We ran DFT-HSE06 on a (110) film of HfPd2In (about 10 Å thick, with Al for the outermost In) and found that its calculated energy gap is 0.0 eV. When the (100) surface of MoAl4 [I4/m] (13.1 Å film) is calculated with HISS, the calculated energy gap is 0.0 eV. We ran DFT-HSE06 on Ta2RuSi2 [C2/m] and found that its calculated energy gap is 0.0 eV. When the (010) surface of Au2Sn2Sb [Cmc21] (6.3 Å film) is calculated with HSE12s, the calculated energy gap is 0.0 eV. When a (0001) film of Ta2Nb5 (roughly 13 Å in thickness, corresponding to a {111} face of the cubic parent) is calculated with HISS, the calculated energy gap is 0.0 eV. When MgCd2Zn2S5(010) [Cm] (film 5.9 angstroms in thickness) is calculated with HISS+SOC, the calculated energy gap is 3.8 eV. When VIr2Zn [P4/mmm] is calculated with HSEsol, the calculated energy gap is 0.0 eV. When Hf3Co [Cmcm] is calculated with DFT (LDA), the calculated energy gap is 0.0 eV. We ran DFT-HSE06 on the (110) surface of TiPt [P4/mmm] (9.8 Å film) and found that its calculated energy gap is 0.0 eV. When MgBeHg4S6 [Cm] is calculated with optPBE-vdW, the calculated energy gap is 0.6 eV. When AgAu3Hg4S4 [P-1] is calculated with DFT-HSE06, the calculated energy gap is 1.5 eV. When SrInClBr2(010) [P21/m] (film 14.1 angstroms in thickness) is calculated with HSE12+SOC, the calculated energy gap is 4.3 eV. We ran DFT-HSE06 on V4Pd5(001) [I4/mmm] (film 5.5 angstroms in thickness) and found that its calculated energy gap is 0.0 eV. We ran DFT-HSE06 on Th4CuAg3As4O4 [I-42m] and found that its calculated energy gap is 0.3 eV. We ran r2SCAN+rVV10 on half-Heusler VRuSb and found that its calculated energy gap is 0.4 eV. We ran HISS on a sheet of HfSSe [C2/m] (layer count 3) and found that its calculated energy gap is 1.8 eV. We ran DFT-HSE06 on AgIn2Te3I [Cm] and found that its calculated energy gap is 1.3 eV. We ran BEEF-vdW on a (110) film of Zr4FeAg (ca. 9 Å thick, outermost zirconium exchanged for titanium) and found that its calculated energy gap is 0.0 eV. When GaSiSn2Bi2 [Pm] is calculated with MS-B86bl, the calculated energy gap is 0.0 eV. We ran HSEsol on Cu(0001) [R-3m] (film 12.4 angstroms in thickness) and found that its calculated energy gap is 0.0 eV. When bulk Cu (Fm-3m) is measured, the band gap is 0 eV (a metal, no gap). We ran HSE12s on a (110) film of Ta3Ag2 (~7 Å thick) and found that its calculated energy gap is 0.0 eV. When Ba9In4 [I4/m] is calculated with HISS, the calculated energy gap is 0.0 eV. We ran HSE06+D3(BJ) on a sheet of Ta7Se12 [C2/m] (1-layer) and found that its calculated energy gap is 0.0 eV. We ran HSE12s on ScPt4Al3(11-20) [R-3m] (film 4.3 angstroms in thickness) and found that its calculated energy gap is 0.0 eV. We ran TPSS on HfZr2TiS8 [P2] and found that its calculated energy gap is 0.8 eV. We ran HISS on a (11-20) film of IrB (~14 Å thick) and found that its calculated energy gap is 0.0 eV. We ran DFT-PBEsol on Sc3Ru2Pt(101) [P4/mmm] (film 12.2 angstroms in thickness) and found that its calculated energy gap is 0.0 eV. We ran DFT-HSE06 on the (110) surface of Ca2Nb2O7 [C2/m] (16.4 Å film) and found that its calculated energy gap is 5.4 eV. Experiment gives bulk Ca2Nb2O7 (phase not stated) a band gap of 4.3 eV (powder). We ran HSE06+D3(BJ) on a sheet of TaMo4S10 [Cm] (layer count 2) and found that its calculated energy gap is 0.0 eV. When Cd3S2O [Cc] is calculated with HSEsol, the calculated energy gap is 1.4 eV. We ran DFT-HSE06 on Sc2Co3Al(10-10) [P63/mmc] (film 8.7 angstroms in thickness) and found that its calculated energy gap is 0.0 eV. We ran TASK on Ag2HgBr4(101) [I-42m] (film 16.1 angstroms in thickness) and found that its calculated energy gap is 2.3 eV.